| crystal | space group | case | theory | remark | result |
|---|---|---|---|---|---|
| Pt$_2$Mg$_8$Ge | Immm | - | r²SCAN | - | wavelength of the dip in reflectivity 580 nm; minimum reflectance of the dip 54 % |
| AlGa$_3$Hf$_3$ | Cmcm | - | r²SCAN | - | reflectivity at 450 nm 44 %; reflectivity at 550 nm 47 %; reflectivity at 633 nm 50 %; reflectivity at 650 nm 50 % |
| ScRbCs$_2$Br$_6$ | Pmmn | - | r²SCAN+rVV10 | - | ΔE$_f$ -2.03 eV per atom |
| Ga$_5$Ir$_6$Ni | Immm | - | r²SCAN | - | magnetization M 0.14 Bohr magnetons per atom |
| Ce$_2$SiO$_4$Te | Pbcm | - | r²SCAN+U | - | abs(m$_{spin}$) on Ce (SOC) 0.95 μ_B; total spin magnetization with SOC 1.98 μB per formula unit |
| ScAlSi | Pnma | - | r²SCAN | - | maximum ρλ over the transport axes 35.7 ×10⁻¹⁶ Ω m² |
| AlPd$_2$Ca | Pmmn | - | r²SCAN | - | Ca 3d projected DOS at the Fermi level (states/eV per Ca atom) 0.17; Pd 4d projected DOS at the Fermi level (states/eV per Pd atom) 0.12; Al 3p projected DOS at the Fermi level (states/eV per Al atom) 0.50 |
| V$_2$MgO$_4$ | P1 | - | r²SCAN+U | - | hole mass 10° off the bc-plane normal 5.2 m₀; hole mass m$_h$ at 10° off the b-axis 17 m₀ |
| AuPd$_2$Hf | P4/mmm | - | r²SCAN | - | Fermi-level density of states g(E$_F$) in the presence of SOC 0.32 per eV per atom |
| AlCuIrTi | F$\bar{4}$3m | - | r²SCAN | metallic, and in good metals electrons carry most of the heat | Wiedemann–Franz electronic thermal conductivity at 300 K 12 W/m·K; B/G ratio 3.07; longitudinal wave velocity 5.34 km s⁻¹; shear wave velocity 2.54 km s⁻¹; average acoustic velocity 2.86 km s⁻¹; Debye characteristic temperature 354 K; amorphous limit of the lattice thermal conductivity 1.0 W/m·K |
| PdHf$_3$ | P4/mmm | - | r²SCAN | - | maximum ρλ over the transport axes 12.8 ×10⁻¹⁶ Ω m² |
| Ru$_2$CoW | P4/mmm | - | r²SCAN | - | ΔE$_f$ 0.05 eV per atom |
| SrFe2C2 | I4/mmm | - | r²SCAN | With all its spins parallel, the crystal lies 55 meV per spin above this order in r2SCAN, which is far less than in the model. So its spins don't follow the model, and none of these values can be relied on | mean Fe spin magnetic moment including the spin polarization it induces 1.27 μ_B |
| CoFeTa | Imma | - | r²SCAN | - | minimum Fe–Fe interatomic distance 2.38 Å; NN Fe–Co separation 2.39 Å; NN Ta–Fe separation 2.74 Å |
| MoW$_3$Se$_2$S$_6$ | P$\bar{6}$m2 | - | r²SCAN+rVV10 shifted to the HSE06 gap | - | RI at 589 nm (polarization ⊥ c) 4.83; refractive index n in the crystallographic c direction at λ = 589 nm 3.14 |
| OsTl$_3$Na$_2$O$_6$ | C2/m | - | r²SCAN | - | EFG tensor eigenvalue V$_{zz}$ for Na -1.12 ×10²¹ V/m²; asymmetry parameter of the electric field gradient at Na 0.83; abs(C$_Q$) for Na 2.82 MHz; highest Na NQR frequency 1.56 MHz |
| ErAgW2O8 | C2/m | - | r²SCAN | - | electron effective mass m* 2.70 m₀ |
| TaNbRu2Sb2 | Pm | 121Sb Mössbauer spectrum | r²SCAN | - | mean IS (vs. InSb) 2.95 mm/s |
| CrGdBr$_6$ | C2 | - | r²SCAN+U+rVV10 | - | magnetization 0.19 T |
| VS | P$\bar{6}$m2 | - | HSE | - | theoretical band gap 0.00 eV |
| LaBiSe | P4/nmm | - | r²SCAN+rVV10 | - | unscreened Drude plasma frequency ħω_p 5.08 eV; minimum unscreened plasma energy over polarizations 0.42 eV; solar absorptivity of the opaque material 45 %; luminous transmittance of a 10 nm thick film 54 %; average interband dielectric loss factor ε″ over the 800–2500 nm band 7.0 |
| PaNa$_3$Cl$_7$ | Cm | - | r²SCAN+rVV10 | - | electron density-of-states effective mass 21 m₀; effective density of states at the conduction band edge at 300 K 2.3e+21 per cm³; separation between the lowest conduction band and the next one of the same spin 0.00 eV; exchange splitting between the conduction band minima of the two spin channels 0.45 eV; hole density-of-states effective mass 25 m₀; effective density of states at the valence band edge at 300 K 3.1e+21 per cm³ |
| Y$_6$Sb$_5$Te | C2/m | - | r²SCAN+rVV10 | - | maximum ρλ over the transport axes 41.3 ×10⁻¹⁶ Ω m² |
| Nd4N2Te3 | Pnma | - | HSE | 4f levels left out | theoretical band gap 1.36 eV |
| GaNi$_2$LaAs | P4/nmm | - | r²SCAN | - | CIE L* 72; a* 1; color parameter b* 2; chroma C* 2 |
| Ca3Ir4In7 | C2/m | - | r²SCAN | - | hyperbolic bandwidth 0.00 eV; average interband dielectric loss factor ε″ over the 800–2500 nm band 42 |
| C$_{13}$H$_{14}$Br$_2$ | P$\bar{1}$ | - | r²SCAN+rVV10 | - | 24 component of the elastic stiffness tensor in Voigt notation -2.0 GPa; 25 component of the elastic stiffness tensor in Voigt notation -0.7 GPa; 26 component of the elastic stiffness tensor in Voigt notation 3.1 GPa; 34 component of the elastic stiffness tensor in Voigt notation 0.6 GPa; 35 component of the elastic stiffness tensor in Voigt notation -1.9 GPa; 36 component of the elastic stiffness tensor in Voigt notation -0.4 GPa |
| VNb$_5$Ta$_2$ | I4/mmm | - | r²SCAN | - | d(log moment)/d(log volume) 4.17; hydrostatic bulk modulus 169 GPa |
| AlZnIrLa | R3m | - | r²SCAN | - | total spin magnetization with SOC 0.19 μB per formula unit |
| ThFeI | P$\bar{3}$m1 | - | r²SCAN+rVV10 | - | Fermi-level density of states g(E$_F$) in the presence of SOC 0.45 per eV per atom |
| C$_{13}$H$_{15}$NO$_4$Zn | P$\bar{1}$ | - | r²SCAN+rVV10 | - | electron effective mass m* 9.90 m₀ |
| La3SnO | Cmmm | - | r²SCAN+rVV10 | - | La 5d orbital occupancy per atom 2.0; band center ε_5d − E$_F$ of occupied La states -1.96 eV; La 4f orbital occupancy per atom 0.2; band center ε_4f − E$_F$ of occupied La states -2.04 eV; Sn 5s orbital occupancy per atom 1.4; band center ε_5s − E$_F$ of occupied Sn states -7.21 eV |